PET-MAD-S 1.6 (machine-learned potential) run on tetragonal CaSrS₂ in P4/mmm finished: energy relative to the composition-weighted average of SrS and CaS in their Fm-3m forms = 29.82 meV/atom